{"formula": "Rb2MgCl4", "sg": "I4/mmm", "xc": "HSE06", "theoretical direct band gap [eV]": 6.460}